hexagonal La2O3 in P-3m1, F on O's site, charge +1, on the O site with 6 La at 2.73 Å / r²SCAN (remark: such values missed their lab check, which had only other elements) / initial-state chemical shift of the La 3d binding energy with respect to the defect-free host, averaged over 6 atoms located 2.8 Å from the center of the defect: 0.17 eV